Rh1 Ru1 Y2 in P4/mmm was studied in r2SCAN (remark: metallic, and in good metals electrons carry most of the heat), where its bulk over shear modulus equals 2.50, its longitudinal sound speed equals 4.75 km/s, its transverse sound speed equals 2.42 km/s, its mean sound speed equals 2.72 km/s, its Debye temperature equals 299 K and its minimum lattice thermal conductivity equals 0.73 W/(m K).
Within r2SCAN, Cd1 Eu1 Pt1 in Pnma (remark: metallic, and in good metals electrons carry most of the heat) is found to have a bulk over shear modulus of 2.72, a longitudinal sound speed of 3.21 km/s, a transverse sound speed of 1.59 km/s, a mean sound speed of 1.79 km/s, a Debye temperature of 187 K and a minimum lattice thermal conductivity of 0.44 W/(m K).